DFT results

We ran DFT-r2SCAN on CuCa4O5 in No. 87 and found that its formation enthalpy is -2.66 eV per atom.
We ran MS2 on Sr2MgSe3 in P-3m1 and found that its formation enthalpy is -1.87 eV per atom.
We ran DFT-PBEsol on Cu7Ti in No. 187 and found that its formation enthalpy is 0.03 eV per atom.
We ran DFT-r2SCAN on ordered MgS0.5Te0.5 in No. 1 and found that its formation enthalpy is -1.31 eV per atom.
When Au4LaBa3 in No. 123 is calculated with OFR2 (remark: doubtful: it includes the strain energy of another functional's geometry), the formation enthalpy is -0.72 eV per atom.
When Sn7STe6 in No. 12 is calculated with DFT-r2SCAN, the formation enthalpy is -0.26 eV per atom.
When Mn2Fe2Pd3 in Imm2 is calculated with DFT-r2SCAN (remark: doubtful: it relaxed to a cell whose proportions differ from the given one's by over 8%), the formation enthalpy is -0.12 eV per atom.
When BiGaS4 in No. 65 is calculated with TPSS, the formation enthalpy is -0.01 eV per atom.
When Au5Mn2Sb in I4/mmm is calculated with DFT-r2SCAN, the formation enthalpy is -0.13 eV per atom.
We ran vdW-DF-cx on ordered Cd0.25Hg0.75Sn0.5Si0.5P2 in No. 5 (remark: doubtful: it includes the strain energy of another functional's geometry) and found that its formation enthalpy is -0.08 eV per atom.
When ordered Cs0.5K2.5P in No. 156 is calculated with DFT-PBEsol, the formation enthalpy is -0.21 eV per atom.
We ran mBEEF on Ni3Sb in No. 194 and found that its formation enthalpy is -0.19 eV per atom. As measured, Ni3Sb (δ, Pmmn) has a formation enthalpy of -75.3 kJ/mol.
We ran DFT-PBEsol on BaBiS3 in Pm-3m and found that its formation enthalpy is -0.84 eV per atom.
We ran DFT-PBEsol on a 2D sheet of Bi5P and found that its formation enthalpy is 0.24 eV per atom.
When AlIn2N2As in No. 156 is calculated with DFT-PBEsol, the formation enthalpy is -0.21 eV per atom.
When InNb3 in No. 194 is calculated with MACE-MPA-0 (machine-learned potential), the formation enthalpy is 0.06 eV per atom.
We ran DFT-HSE06 on ZnPt2Ge2 in No. 164 and found that its formation enthalpy is -0.44 eV per atom.
We ran WC on ordered Cs2Na0.5Li0.5BP2 in No. 8 and found that its formation enthalpy is -0.41 eV per atom.
When AlGaCuNi in No. 216 is calculated with DFT (LDA), the formation enthalpy is -0.35 eV per atom.
When Pt3Co3Fe in No. 8 is calculated with DFT-r2SCAN (remark: doubtful: it includes the strain energy of another functional's geometry), the formation enthalpy is -0.13 eV per atom.
When Au2CdSiS3Te in Cm is calculated with DFT-PBEsol (remark: doubtful: it relaxed to a cell whose proportions differ from the given one's by over 8%), the formation enthalpy is -0.24 eV per atom.
When Co3Si in No. 221 (spin-polarized, FM) is calculated with DFT-PBEsol, the formation enthalpy is -0.33 eV per atom.
We ran DFT-PBEsol on NiCuRu4 in No. 156 and found that its formation enthalpy is 0.15 eV per atom.
When Fe2Co5Ni3 in C2/m is calculated with DFT-PBEsol, the formation enthalpy is 0.00 eV per atom.